According to rMS-RPBEl, the La-Pd-Sn compound LaPdSn2 (space group Cmcm) has a density of states within about 0.2 eV of the Fermi level of 0.449 states/eV per atom.
At the HSE06 level, SbInO3 (space group R3c) (remark: doubtful) shows a formation energy of -1.43 eV per atom.
According to SevenNet-0 (machine-learned potential), the (10-11) facet of Cu-Zn compound Cu6Zn (space group R-3) (film thickness 12.7 Å) has a surface energy of 1.56 J/m².
At the r2SCAN+SOC level, the (100) facet of hafnium ruthenium silicide (HfRu2Si2) (space group I4/mmm) (film thickness 8.1 Å) shows a density of states within about 0.2 eV of the Fermi level of 0.506 states/eV per atom.
According to MVS, a (001) thin film of yttrium platinum germanide (YPt4Ge) (~14 Å thick, indexed on the ordered crystal's axes) has a work function of 3.82 eV.
At the r2SCAN+SOC level, LaYRh4Si4 (space group P4/mmm) shows a density of states within about 0.4 eV of the Fermi level of 0.445 states/eV per atom.
At the r²SCAN level, Ba3SrIn4P4 (space group I4mm) shows a longitudinal speed of sound in a polycrystal of 3.568 km/s, a transverse speed of sound in a polycrystal of 2.026 km/s and an elastic Debye temperature of 210.5 K.
According to r²SCAN, neutral V_Sb in Y4SbBi3 (space group P2/c) (supercell of 32 atoms) (remark: doubtful: the average over energy may be far from the value at the Fermi level itself, and can even change the other way) has a density of states within about 0.4 eV of the Fermi level of 0.207 states/eV per atom.
According to GGA-PBEsol, neutral V_Ti in lead titanium oxide (PbTi2O5) (space group Pmmn) (supercell of 32 atoms) has a theoretical gap between filled and empty levels of 0.336 eV.
According to vdW-DF-cx, Cl_Sn in antiperovskite Ca3SnO (space group Pm-3m) (1 in every 7 substituted) has a substitution energy of 1.10 eV.
At the PET-MAD-S 1.6 (machine-learned potential) level, ordered Hf0.5Ti1.5CAs (space group P3m1) shows an elastic constant C44 of 157.9 GPa, a Poisson's ratio (Hill average) of 0.187, a longitudinal speed of sound in a polycrystal of 6.633 km/s, a transverse speed of sound in a polycrystal of 4.116 km/s and an elastic Debye temperature of 561.9 K.
According to HSE06, the (100) facet of V-Ga compound V3Ga2 (space group P4/mbm) (film thickness 9.8 Å) (remark: doubtful: it includes the strain energy of another functional's geometry) has a surface energy of 2.58 J/m².
At the HSE06 level, Na_Nb (site 1 of 3) in barium niobium oxide (BaNb7O9) (space group P4/mmm) (1 in every 14 substituted) shows a substitution energy of 1.31 eV.
According to r2SCAN+SOC, a PbSnSSe(010) slab (space group Cm) (film thickness 6.3 Å) (remark: doubtful: it includes the strain energy of another functional's geometry) has a surface energy of 0.36 J/m².
At the HSEsol level, Ir_Rh (13-fold site) in Y-Sc-Rh compound YSc2Rh3 (space group P4/mmm) (1 in every 12 substituted) shows a density of states within about 0.4 eV of the Fermi level of 0.285 states/eV per atom.
At the r²SCAN level, the (11-20) surface of SrNiTeO6 (space group P312) (7.5 Å film) (remark: doubtful: the cells may be in different spin or electronic states, so their differences needn't come from the stated change) shows an electron affinity of 5.88 eV.
According to SOGGA11, yttrium antimonide (Y5Sb3) (space group P63/mcm) has a density of states within about 0.4 eV of the Fermi level of 0.827 states/eV per atom.
According to DD-r2SCANH, CsKCdPbO4 (space group P2/m) has a theoretical band gap of 2.64 eV.
At the rev-vdW-DF2 level, Si4CGe3 (space group P3m1) shows a density of states within about 0.2 eV of the Fermi level of 0.108 states/eV per atom.
At the GGA-PBEsol level, a (10-10) thin film of Zr-Rh-Co-Ga compound Zr3RhCo2Ga3 (~12 Å thick, indexed on the ordered crystal's axes) shows a lattice constant a of 3.372 Å, a lattice constant b of 6.928 Å, a mean distance to the nearest neighbour of 2.528 Å and a height between the outermost atoms of 10.39 Å.
At the r2SCAN+SOC level, the (110) facet of Ta-Nb-V-W compound TaNbVW (space group F-43m) (film thickness 4.5 Å) shows a density of states within about 0.2 eV of the Fermi level of 1.559 states/eV per atom.
At the r²SCAN level, a neutral O interstitial in Pd5Te (space group Cmmm) (36-atom cell, Pd-rich) shows a formation energy of 0.71 eV.
At the MACE-MPA-0 (machine-learned potential) level, neutral V_Zr in zirconium nickel silicide (Zr3Ni4Si2) (space group P31m) (27-atom supercell, elemental reference states) shows a formation energy of 3.62 eV.
At the LDA level, Cl_C (site 2 of 2) in ordered Hf0.5Ti1.5NbC3 (space group C2/m) (1 in every 18 substituted) shows a density of states within about 0.4 eV of the Fermi level of 0.290 states/eV per atom.